## SnWF$_{6}$ [C2/c]
r2SCAN+U results
mean Bader basin volume (Sn): 22.3 Å³
mean Bader basin volume (W): 11.3 Å³
mean Bader basin volume (F): 15.3 Å³

## UPdGa [P-62m]
r2SCAN results
states at Fermi level with spin-orbit coupling: 0.94 per eV per atom

## C23H32N4 [P1]
r2SCAN+rVV10 results
electron density of states mass: 9.2 m_e
effective density of conduction states at 300 K: 7e+20 per cm³
distance to the next conduction band: 0.34 eV
hole mass: 12 m_e
hole density of states mass: 9.7 m_e
effective density of valence states at 300 K: 7.5e+20 per cm³

## MnNiRuGa [F-43m]
r2SCAN results
volume: 12.8 Å³ per atom